| Formula | Symmetry | Case | Functional | Remark | Result |
|---|---|---|---|---|---|
| H-terminated Si(100)-(2×1), one H per surface dimer atom | - | reaction B2H6 → B2H5* + H* (opening one of the surface's Si-Si bonds), surface cell area 1.18 nm², p = 10 Pa | transition-state theory on rev-vdW-DF2//r²SCAN+rVV10 | this method missed its lab check on sticking probabilities; a lower path may exist; with estimated vibrations | log10 of the net turnover frequency in s⁻¹ at 150 °C, neglecting competing reactions -28.6; log10 of the net turnover frequency in s⁻¹ at 250 °C, neglecting competing reactions -22.6; log10 of the net turnover frequency in s⁻¹ at 350 °C, neglecting competing reactions -18.6; log10 of the net turnover frequency in s⁻¹ at 450 °C, neglecting competing reactions -15.7 |
| the gas-phase protolysis Cu(iPr-amd) + N2H4 → Cu(NH2NH) + HiPr-amd | - | HiPr-amd: N,N'-diisopropylacetamidine, iPr-amd: N,N'-diisopropylacetamidinate | ωB97X-D3(BJ) | - | internuclear separation of the reacting Cu–N bond in the first reactant 2.02 Å; Mayer bond order in reactant 1 of the Cu–N bond involved in the reaction 0.97; q(Cu) (Hirshfeld, reactant 1) 0.36 e; reacting H-N bond distance in reactant 2 1.02 Å; Mayer bond order (MBO) of the reactive H–N bond in the second reactant 0.99 |
| SiBCN (amorphous, 8 at% H, model formula Si$_{28}$B$_{24}$N$_{54}$C$_{8}$H$_{10}$) | - | reaction Si-C + HF → Si-F + H-C of one molecule with one Si-C bond, minimum encountered when sampling such bonds | PBE0-D3(BJ) on r²SCAN+rVV10 geometries | barely checked against measurements; the glass is a bond-switching model; this glass's gap and easiest reactions may be those of defects; probably about 0.2 eV too low, to judge by coupled cluster on molecules; the molecule may have easier ways to react; the attacked bond doesn't fully break | TS energy (relative to the isolated molecule and bare glass) -0.40 eV |
| gas-phase dissociative electron attachment e⁻ + iBu → CH3CH(CH)CH3 + H⁻ | - | parent molecule: isobutyl radical | r²SCAN-D4//ωB97X-D3(BJ) | not checked against measurements | thermodynamic energy threshold E$_{thr}$ at 0 K 3.79 eV |
| Cl substituting for Si at the (011) twin boundary in C54 TiSi2 | - | 0.88 solute atoms per nm², with a the shortest axis and c the longest | RPBE | not checked against measurements | ΔE$_{seg}$, most stable site, referenced to the like site in bulk TiSi$_{2}$ (negative for binding) -0.10 eV |
| gaseous CH2NMe2 | - | name: dimethylaminomethyl radical | binary-encounter-Bethe (BEB) theory on Hartree-Fock orbitals with an ωB97M-V threshold | not checked against measurements | electron-impact ionisation rate coefficient for Maxwellian electrons at kT = 2 eV 7.2e-16 m³/s; electron-impact ionisation rate coefficient for Maxwellian electrons at kT = 3 eV 3.4e-15 m³/s; electron-impact ionisation rate coefficient for Maxwellian electrons at kT = 5 eV 1.6e-14 m³/s; electron-impact ionisation rate coefficient for Maxwellian electrons at kT = 10 eV 7.3e-14 m³/s |
| fcc gold | - | vacancy–Mn defect pair (Va$_{\mathrm{Au}}$–Mn$_{\mathrm{Au}}$), lowest-energy structure on the migration pathway | DFT-PBEsol | - | solute local moment 4.0 Bohr magnetons; defect-induced magnetic moment change ΔM 4.7 Bohr magnetons |
| layered hexagonal (held flat) AlN with Sc on 27.1% of the cation sites | - | stress-free, one quasi-random Al35Sc13N48 cell | r²SCAN+rVV10 | - | CN_eff(Al) 4.6; average first-shell bond length of Al 1.970 Å; CN_eff(Sc) 4.9; average first-shell bond length of Sc 2.103 Å; CN_eff(N) 4.6; average first-shell bond length of N 2.000 Å |
| 2H-tungsten disulfide | P6$_{3}$/mmc, #194 | H–Cl defect pair (H$_{\mathrm{i}}$–Cl$_{\mathrm{S}}$), 2H polytype, at the measured lattice, charge 0, atom: W with 1 H at 1.62 Å and 5 S at 2.38 to 2.39 Å, 1.6 Å from the defect | HSE06 ΔSCF on r²SCAN geometries | such values missed their lab check, which had only other elements | W 4f binding energy shift with respect to the pristine bulk -0.68 eV |
| hexagonal B$_{3}$ClLa$_{2}$ | P-6m2, #187 | r2SCAN-relaxed structure | r²SCAN + Boltzmann transport with a constant mean free path | not checked against measurements | Δρ$_{⊥}$/ρ$_{0}$ (orbital, averaged over three axes, Bλ = 100 T·nm) 3.0 %; Δρ$_{⊥}$/ρ$_{0}$ (orbital, averaged over three axes, Bλ = 1000 T·nm) 83 %; three-axis-averaged longitudinal orbital magnetoresistance at Bλ = 100 T·nm 1.4 %; three-axis-averaged longitudinal orbital magnetoresistance at Bλ = 1000 T·nm 25 % |
| one Sb atom on free-standing monolayer 1H-MoS2 with a vacancy of one Mo and three of its S neighbours (cut from the upper face) | - | where it lands from below | r²SCAN+rVV10 | - | net atomic charge of Sb from Bader analysis 0.47 e; Hirshfeld spin moment of Sb 0.07 Bohr magnetons; total spin magnetic moment 1 Bohr magnetons; minimum Sb–Mo distance 2.77 Å |
| cation-codoped polar orthorhombic ZrO$_{2}$ containing Y (6.25% of cation sites) and Ta (6.25% of cation sites) | - | (001)-oriented film at 0% biaxial strain, single Zr$_{28}$Y$_{2}$Ta$_{2}$O$_{64}$ special quasirandom structure | r²SCAN+rVV10 | - | Born effective charge Z* of Y (average) 4.03 e; Born effective charge Z* of Zr (average) 5.38 e; Born effective charge Z* of Ta (average) 6.28 e; Born effective charge Z* of O (average) -2.68 e |
| hydroxylated monoclinic ZrO2(-111), with 4.5 bridging OH per nm² | - | MoCl5 adsorbed on a full inhibitor layer of bis(dimethylamino)dimethylsilane (bound by SiMe2(NMe2)2 + H* → SiC4H12N* + C2H7N; 2.3 per nm²), less one molecule per cell,, 1.33 nm² cell | transition-state theory on r²SCAN+rVV10 | not checked against measurements; with estimated vibrations | Arrhenius desorption activation energy of the intact molecule at 400 °C 3.46 eV; log10 of the desorption prefactor of the molecularly adsorbed species in s⁻¹ at 400 °C 17.8; log10[k$_{des}$,mol (s⁻¹)] at 250 °C -15.6; log10[k$_{des}$,mol (s⁻¹)] at 400 °C -8.2; log10[k$_{des}$,mol (s⁻¹)] at 550 °C -3.5 |
| hexagonal tantalum diboride (TaB$_{2}$) | P6/mmm, #191 | vacancy-assisted Co migration, on the Ta sublattice, in a pair with one Ta vacancy | PBEsol on r²SCAN geometries | not checked against measurements | solute–vacancy binding energy (positive = attractive) -0.25 eV |
| gas-phase dissociation SnCl2(PMe3) → SnCl(PMe3) + Cl | - | - | PBE0-D3(BJ)//ωB97X-D3(BJ) | not checked against measurements | bond strength (BDE, 0 K) 3.98 eV |
| HfO2 | Pca21 | Si on Hf's site, charge -1, spin 1/2, about C1 symmetry, nucleus: O with 1 Si at 1.68 Å and 2 Hf at 2.17 to 2.22 Å, 1.68 Å from the atom with the most spin | DD-PBE0 on HSE06 geometries | the electron may be partly the host's own | isotropic hyperfine parameter a for ¹⁷O -68.0 MHz; oxygen-17 anisotropic hyperfine constant b, defined by A∥ = a + 2b -10.7 MHz; net spin within the atom's Voronoi cell 0.066 electrons |
| gas-phase dissociation InMe(OH) → In(OH) + CH3 | - | - | r²SCAN-D4//ωB97X-D3(BJ) | not checked against measurements | bond strength (BDE, 0 K) 0.64 eV |
| tetragonal Hf$_{0.5}$Zr$_{0.5}$O$_{2}$ (P42/nmc) with cation sites 6.25% occupied by W and 3.12% vacant as charge compensation | - | fully relaxed, single Zr$_{15}$Hf$_{14}$W$_{2}$O$_{64}$ SQS | r²SCAN+rVV10 | the tetragonal cell is distorted, and is tetragonal only on average | Born effective charge Z* of W (average) 6.58 e; Born effective charge Z* of Hf (average) 5.30 e; Born effective charge Z* of Zr (average) 5.38 e; Born effective charge Z* of O (average) -2.63 e |
| orthorhombic GeLuRu | Pnma, #62 | r²SCAN geometry, b < a < c setting | r²SCAN+SOC + Boltzmann transport with a constant relaxation time | the same calculation in r2SCAN missed its lab check on Hall coefficients for a constant mean free path; so anisotropic that a polycrystal's value can lie far from the mean | weak-field ordinary Hall coefficient at 295 K with the magnetic field along the a axis 2.00 ×10⁻¹⁰ m³/C; initial slope dρ_H/dB of the ordinary Hall resistivity for B ∥ b at 295 K (negative if electron-like) 4.58 ×10⁻¹⁰ m³/C; ordinary Hall coefficient R$_{0}$ in the low-field limit (T = 295 K, H ∥ c, negative for electrons) 4.21 ×10⁻¹⁰ m³/C; directional mean of the ordinary Hall coefficient for ω$_{cτ}$ ≪ 1 at 295 K (R$_{H}$ < 0 for electrons) 3.60 ×10⁻¹⁰ m³/C |
| gas-phase abstraction Mo((CH3)3CN)2(N(CH3)2)2 + H → Mo(CH3C(CH2)(CH3)N)((CH3)3CN)(N(CH3)2)2 + H2 | - | - | transition-state theory with Eckart tunneling on PBE0-D3(BJ)//ωB97X-D3(BJ) | not checked against measurements | log10 rate constant (cm3 molecule-1 s-1, 100 °C, high-P limit) -14.3; log10 rate constant (cm3 molecule-1 s-1, 200 °C, high-P limit) -13.5; log10 rate constant (cm3 molecule-1 s-1, 300 °C, high-P limit) -12.9; log10 rate constant (cm3 molecule-1 s-1, 400 °C, high-P limit) -12.5 |
| an isolated pair of neutral Mn and Zr atoms | - | lowest electronic state found, relative to the separate atoms | scalar-relativistic LDA | not checked against measurements | V(r = 0.6 Å) 915.7 eV; V(r = 0.7 Å) 520.5 eV; V(r = 0.8 Å) 287.9 eV; V(r = 0.9 Å) 161.9 eV; V(r = 1 Å) 92.14 eV; V(r = 1.1 Å) 51.84 eV |
| Pd2Be | I4/mmm | (100) top surface, current in that plane and perpendicular to [010], single crystal with fully diffuse surfaces | r²SCAN + a Boltzmann size-effect model | not checked against measurements; its bulk resistivity comes from a calculation that missed its lab check | resistivity at 295 K for a film thickness of 5 nm 17.5 μΩ-cm; resistivity at 295 K for a film thickness of 10 nm 11.1 μΩ-cm; resistivity at 295 K for a film thickness of 20 nm 7.76 μΩ-cm |
| amorphous In-Ga-Zn-O (In:Ga:Zn = 3:1:2) | - | In atom (neighbours O at 2.12, 2.14, 2.14, 2.14, 2.33 and 2.41 Å; nearest metal In at 3.20 Å; 3.32 Å from the defect) at interstitial H (charge 0; as H on metal; nearest metals Zn at 1.9 Å, In at 2.1 Å, In at 2.4 Å, Zn at 2.8 Å and In at 3.3 Å) | LAK on r²SCAN geometries | a learned potential made the glass; the structure isn't a minimum in HSE06; the isotropic part lacks core polarization; this form is never the stable one in HSE06 | a$_{iso}$(¹¹⁵In) -52.3 MHz; smallest-magnitude principal value of the ¹¹⁵In hyperfine tensor -51.2 MHz; principal ¹¹⁵In hyperfine coupling constant of intermediate magnitude -52.0 MHz; ¹¹⁵In A-tensor principal value (largest by absolute value) -53.7 MHz |
| wurtzite ZnO | P63mc | Mg on Zn's site next to a vacancy of Zn, charge 0, spin 1, about C1 symmetry, nucleus: Zn with 4 O at 1.93 to 2.01 Å, 3.97 Å from the atom with the most spin | PBEsol on HSE06 geometries | - | ⁶⁷Zn electric quadrupole coupling e²qQ/h 8.56 MHz; net spin within the atom's Voronoi cell 0.019 electrons |
| α-cristobalite SiO2(101) with 4.9 single silanols per nm² | - | Cl atom (in Cl3HfMgO; bonded to Hf) of the adsorbed product of the step Mg-O-H* + HfCl4 → Mg-O-HfCl3* + HCl (earlier: MgCp2 binds at O-H and loses Cp as CpH, then H2O replaces the grafted group's Cp with OH, releasing CpH), coverage 0.61 per nm² | r²SCAN ΔSCF on r²SCAN+rVV10 geometries | not checked against measurements; the product may have lower forms | Cl 2p3/2 core-electron binding energy shift (ΔCEBE) relative to Cl bound to Hf in an isolated HfCl$_{4}$ molecule -1.26 eV; Cl 2p3/2 initial-state shift vs. Hf-bound Cl in HfCl$_{4}$(g) -0.84 eV; screening contribution to the Cl 2p3/2 binding energy shift with respect to Cl bound to Hf in gaseous HfCl$_{4}$ -0.42 eV |
| ZnInGaO4 | R3m | W on In's site, ordered model, charge +3, no free-carrier scattering, averaged over directions | r²SCAN + T-matrix and Boltzmann transport | this method missed its lab check on dopants that give free carriers; the defect's scattering is probably a little low; the change in the bonds probably reaches beyond the atoms calculated; the real, disordered material conducts heat much less well | κ$_{lat}$(300 K) at a defect concentration of 1×10¹⁷ cm⁻³ 24.7 W/m-K; lattice thermal conductivity at 300 K for a defect concentration of 1 × 10¹⁸ cm⁻³ 24.5 W/m-K; lattice thermal conductivity κ$_{l}$ (300 K, 1e19 defects/cm³) 22.7 W/m-K; phonon thermal conductivity at 300 K and a defect density of 1 × 10²⁰ cm⁻³ 16.3 W/m-K; κ$_{lat}$(300 K) at a defect concentration of 1×10²¹ cm⁻³ 7.78 W/m-K |
| Σ77 (645)[11-2] symmetric tilt grain boundary in bcc W | - | - | DFT (r2SCAN) | not checked against measurements | work of separation W$_{sep}$ to relaxed, clean crystal surfaces 5.16 J/m2; bulk W$_{sep}$ on the GB planes 7.88 J/m2 |
| oxidative addition Ru(tmm)(CO)$_{2}$(g) + CH$_{3}$OH(g) → RuH(CH$_{3}$O)(tmm)(CO)$_{2}$(g) | - | tmm: trimethylenemethane | ωB97X-D3(BJ) | a species has a lower, rearranged form | distance in the product between the formerly bonded O and H atoms 2.36 Å; MBO(O···H) for the cleaved bond in the product 0.04; length of the newly formed Ru–O bond in the product 2.03 Å; product Mayer bond order for the newly created Ru–O bond 0.70; length of the newly formed Ru–H bond in the product 1.66 Å; product Mayer bond order for the newly created Ru–H bond 0.54 |
| reaction Ru(Cp)* → Ru(cyclo[CCHCHCHCH])* + H* on Ru(0001) precovered with 3.9 CN per nm² | - | lateral cell area: 1.02 nm² | RPBE//rev-vdW-DF2 | - | reaction barrier measured from the adsorbed reactant 1.47 eV; E$_{TS}$ − E(separately adsorbed products) 0.83 eV |
| gas-phase reaction WO3 → WO2 + O | - | - | a collision-limit estimate on CCSD(T)//PBE0-D3(BJ) with Lindemann falloff | not checked against measurements; the products need a change of spin | log10 of the upper limit to the rate constant in s⁻¹ at 300 °C in 100 Pa of N$_{2}$ -38.8 |
| Zn in place of one Ni atom in the top plane of the ferromagnetic Ni(111) surface | - | - | r²SCAN+rVV10 on rescaled rev-vdW-DF2 geometries | the same calculation in rev-vdW-DF2 missed its lab check on pure metals | energy to replace one nickel atom with zinc, using solid zinc and ferromagnetic solid nickel as reservoirs -0.79 eV; energy of segregation from the corresponding site 4.0 Å deep to this site (negative if favorable) -0.44 eV |
| gaseous CF2ClBr | - | name: bromochlorodifluoromethane | binary-encounter-Bethe (BEB) theory on Hartree-Fock orbitals with an ωB97M-V threshold | not checked against measurements | σ$_{ion}$ (total, electron impact, 12 eV) 0.0818 Å²; σ$_{ion}$ (total, electron impact, 15 eV) 0.902 Å²; σ$_{ion}$ (total, electron impact, 20 eV) 2.75 Å²; σ$_{ion}$ (total, electron impact, 30 eV) 5.73 Å²; σ$_{ion}$ (total, electron impact, 50 eV) 8.57 Å²; σ$_{ion}$ (total, electron impact, 70 eV) 9.42 Å² |